Simulation summary

Task: estimate the SevenNet-l3i5 (machine-learned potential) result for gadolinium scandium oxide (GdScO2) in R-3m, rhombohedral (at the lattice parameters of LuScO2).
Answer: frequency of the lowest Γ-point optical mode (negative values denote imaginary frequencies) 84.71 1/cm

Q: What does DFT-HSE06 give for Sc2Ru3Ga in Cmmm?
A: The calculated E_gap is 0.00 eV.